Computed values

Compound; Space group; System; Method; Nearest-neighbour distance d_NN of Er (neighbour: Te), charge 0 [angstrom]; Magnitude of the Er displacement from its lattice site for defect charge 0 [angstrom]
rhombohedral Bi2Te3; R-3m; Er on Bi's site; DFT-HSE06; 3.09; 0.17